Calculated properties

formula & space group & system & theory & result & experiment \\
\hline
Cr2Ni6P3 & Pmmn & - & PBE & maximum site-projected spin moment 1.800 μ_B & - \\
MoSeTe & R3m, no. 160 & biaxial ε∥ = -2.4%, (0001) plane & PET-OMat-S+D3(BJ) (machine-learned potential) & volume 21 Å³ per atom & - \\
Al3P2As & Imm2, no. 44 & - & r²SCAN+D3(BJ)-ATM & volume 21 Å³ per atom & - \\
L10 NiCu & P4/mmm & - & EAM (force field) & Voigt–Reuss–Hill shear modulus 74.54 GPa; isotropic Young's modulus in the Voigt–Reuss–Hill (VRH) scheme 190.9 GPa; elastic modulus C11 270.2 GPa; elastic modulus C12 52.91 GPa; elastic modulus C13 115.8 GPa; elastic modulus C33 198.2 GPa & Cu0.5Ni0.5 (alloy, Fm-3m): Young's modulus = 200 GPa (film, homogeneous annealed foil, (111) texture, in-plane, microtensile test) \\